Computed values

- triclinic SbTe2F6 (P-1, triclinic): r2SCAN+rVV10 B0 21 GPa
- hexagonal GOS: DFT (r2SCAN) B0 121 GPa